HSE06 ΔSCF on r²SCAN+rVV10 geometries predicts that an N atom (bonded to 2 Si and Sn; one of 2 alike) of gaseous bis(bis(trimethylsilyl)amido)tin (Sn(hmds)2) (isolated molecule) has an E$_B$(N 1s) (E$_{vac}$ = 0, calibrated to one experimental line) of 401.94 eV and a N 1s core-level shift with respect to N bound to 3 H atoms in gaseous NH$_3$ of -3.58 eV.
r²SCAN+rVV10 predicts that an inhibitor layer of 1,3-dimethylimidazol-2-ylidene (bound by IMe → C5H7N2* + ½ H2) on bare Cu(111) (1.48 nm² cell) (remark: this method missed its lab check on layers' densities and losses) has a full-layer coverage, until sites run out or further molecules gain over 0.8 eV less than the first of 3.4 molecules per nm².